DFT results

crystal  space group  case  theory  remark  result
baddeleyite-type HfO2  -  Hf interstitial (Hf_{i}), charge +1, spin 1/2, about C1 symmetry, nucleus: O with 4 Hf at 2.12 to 2.23 Å, 4.66 Å from the atom with the most spin  hybrid DFT (HSE06)  -  isotropic hyperfine parameter a for ¹⁷O -5.80 MHz; anisotropic ¹⁷O hyperfine coupling constant b (A∥ = a + 2b) -1.92 MHz; e²qQ/h for ¹⁷O -0.57 MHz; quadrupolar asymmetry parameter η_Q 0.85; ∫(ρ↑ − ρ↓) dV over the atom's Voronoi cell 0.015 electrons; s-projected spin magnetization within the atom's PAW sphere 0.001 electrons
gas-phase H2O activation by Pt(CH3)2 through oxidative addition to yield PtH(CH3)2(OH)  -  -  ωB97X-D3(BJ)  -  Hirshfeld partial charge on the Pt atom of the first reactant 0.17 e; length of the oxygen–hydrogen bond that reacts in the second reactant 0.96 Å; BO_Mayer(O–H) of the reacting bond in reactant 2 1.00; q(O) (Hirshfeld, second reactant) -0.33 e
Si  -  substitutional Y (Y_{Si}), in its lowest form at each charge  HSEsol  -  transition level ε(0/+1) measured from the VBM 0.26 eV; pressure coefficient of the (+1/0) charge transition level with respect to the valence band edge -2 meV/GPa; pressure coefficient of the depth of the (+1/0) charge transition level below the conduction band edge -15 meV/GPa
Ti(NH2)F(ads) on TiN(100) with N/Ti termination  -  -  rev-vdW-DF2  -  shortest Ti–N bond length between adsorbate and surface 1.86 Å; shortest bond between an Ti atom of the adsorbate and an Ti atom of the surface 2.90 Å; shortest F–Ti bond length between adsorbate and surface 2.23 Å; shortest N–Ti bond length between adsorbate and surface 2.26 Å; d_Ti–F of the adsorbed species 1.91 Å; d_Ti–N of the adsorbed species 2.03 Å
a-InGaZnO4 obtained at a quenching rate of 3 K ps⁻¹  -  O atom (neighbours Ga at 1.81 Å (which has 4 O), Zn at 1.93 Å (4 O), Ga at 1.95 Å (4 O); 2.59 Å from the defect) at interstitial H (charge -1; as H on metal; nearest metals Ga at 1.6 Å, Zn at 2.0 Å, Zn at 2.4 Å, Ga at 3.1 Å and Zn at 3.1 Å)  DFT (r2SCAN)  not checked against measurements; a learned potential made the glass; usually not the lowest form at this charge; without the cell's charged background, about 0.2 eV higher per unit of positive charge; with the core hole its sign may differ  O 1s BE shift (initial state only) vs. mean O BE of the defect-free film -0.40 eV; initial-state ΔBE(O 1s) vs. the same atom without the defect -0.63 eV
methylated a-SiO2 (SiOCH model) with 2.8 Si-CH3 and 1.4 OH per nm²  -  bis(2,4-dimethylpentadienyl)ruthenium adsorbed on a full inhibitor layer of (dimethylamino)trimethylsilane (bound by SiMe3(NMe2) + H* → SiC3H9* + C2H7N; 0.7 per nm²), 1.45 nm² cell  ωB97M-V//r2SCAN+rVV10  not checked against measurements; one patch of a glass that a learned potential made; the slab may have a lower form  adsorption energy for molecular (undissociated) adsorption, negative if favorable -0.75 eV
wurtzite ZnO with Si on 4.17% of the cation sites and compensating vacancies on 4.17% of the cation sites  -  stress-free, one quasi-random Zn44Si2O48 cell, single domain  DFT (LDA)  not checked against measurements  C11 192 GPa; C12 115 GPa; C13 102 GPa; C33 210 GPa; C44 36 GPa
Nb on W's site in free-standing monolayer WS2 (2H) under 4% biaxial tension  -  -  rev-vdW-DF2  not checked against measurements  charge-neutral formation energy with respect to bcc niobium and bcc tungsten -1.10 eV
clean Ru(0001)  -  reaction Mo(cht)(CO)3 → Mo(cht)(CO)2* + CO* (Mo(cht)(CO)3 = tricarbonyl(cycloheptatriene)molybdenum), 1.01 nm² cell  RPBE//r2SCAN+rVV10  r2SCAN+rVV10 missed its lab check on barriers; a higher saddle may lie on the way; a lower path may exist; the adsorbed molecule has a nearly broken bond  reaction barrier from the adsorbed state 0.47 eV
organosilicate glass (SiCOH) with 25% of its bridges as Si-CH2-Si (Si32C16O48H32 model)  -  reaction Si-O + NH3 → Si-NH2 + H-O of one molecule with one Si-O bond, at one 1.62 Å bond picked for a low transition state, with the attacked Si bonded to 4 O, and the leaving O to 2 Si at an angle of 162° to the bond  r2SCAN on r2SCAN+rVV10 geometries  the same calculation in r2SCAN+rVV10 missed its lab check on reaction energies; the glass is a bond-switching model  ΔE_rxn (vs. free molecule + empty glass, negative = favourable) 0.39 eV
AlN(10-10), with one NH2 on each top Al and one H on each top N  -  Cl atom (in ClMoO2; bonded to Mo) of the adsorbed product of the step N-H* + MoO2Cl2 → N-MoO2Cl* + HCl, coverage 1.08 per nm²  r2SCAN on r2SCAN+rVV10 geometries  the product may have lower forms  ground-state Bader charge of Cl -0.62 e; QTAIM charge of Cl in the presence of the core hole, including the hole's charge 0.06 e; increase in the adsorbate's Bader electron population with the core hole (an overestimate of the charge transfer) 0.26
tetragonal rutile SnO2  -  Al-Nb pair (Al_{Sn}–Nb_{Sn}), charge 0, atom: O with 1 Nb at 1.93 Å, 1 Al at 2.09 Å and 1 Sn at 2.11 Å, 1.9 Å from the defect  r2SCAN ΔSCF  such values missed their lab check  O 1s binding energy shift with respect to the pristine bulk 0.02 eV; initial-state contribution to the O 1s core-level shift relative to the perfect crystal 0.23 eV; final-state term of the O 1s CLS (referenced to the defect-free bulk) -0.21 eV
C  Fd-3m  Cr_{i} migration, path: the lowest for long-range travel, charge 0  hybrid DFT (HSE06)  -  barrier height for migration 3.10 eV
gas-phase dissociation GaH2(NHMe)⁻ → GaH(NHMe)⁻ + H  -  -  ωB97M-V//ωB97X-D3(BJ)  not checked against measurements; the ion is at best metastable  energy of dissociation at 0 K 2.05 eV
the aqueous cleavage of the Si-N bond of Si(OH)3-NHSiH3 (a cluster model of silicon nitride) by HO2⁻ (keeping its O-O bond)  -  3 further explicit waters, etchant at 1 mol/L, associative path  ωB97M-V/C-PCM//B3LYP-D4  this method missed its lab check  G_rel of the reactant complex (RC) at 25 °C, with the infinitely separated reactants set to zero -17.6 kJ/mol; ΔG‡(TS1) vs. separated reactants (Si–O formation, 25 °C) 26.4 kJ/mol; free energy of intermediate 1 (adduct) at 25 °C with respect to the separated reactants -0.3 kJ/mol; Gibbs free energy of the second transition state (H transfer) relative to the separated reactants at 25 °C 37.8 kJ/mol; ΔG(IM2) relative to isolated reactants (adduct, T = 25 °C) 20.2 kJ/mol; ΔG(TS3, H transfer) vs. separated reactants at 25 °C 25.1 kJ/mol
gas-phase reaction ZnH(OiPr) → ZnH(OH) + propene  -  -  PBE0-D3(BJ)  not checked against measurements  Δ‡H at 298 K (one step) 248.0 kJ/mol; entropy of activation at 298 K and 1 bar (one step) 11 J/(mol K)